Simulation summary

Cs4Au2PAs (space group Amm2) | PET-OMat-S+D3(BJ) (machine-learned potential) | formation energy: -0.47 eV per atom